First-principles data

| Compound | System | Method | Remark | Change in E_ads with respect to the pristine surface (positive = less strongly bound) [eV] |
|---|---|---|---|---|
| chemisorbed O atom on cyclopentadienyl-modified Ir(111) (1.9 ligands/nm²) | periodic surface cell of 1.61 square nanometres | rev-vdW-DF2 | this method missed its lab check on clean surfaces; the layer has a lower arrangement that the search missed; the clean surface's cell may differ in width | 0.00 |
| MoCp2Cl2 adsorbed on Mo(110) precovered with 24.0 B per nm² | 1.75 nm² cell | r2SCAN+rVV10//rev-vdW-DF2 | the same calculation in rev-vdW-DF2 missed its lab check on clean surfaces; an adsorbed state may be short-lived; it may split as it lands; the search may have missed a lower arrangement of the layer; the clean surface was searched harder than the layer; it binds differently on the clean surface | 1.49 |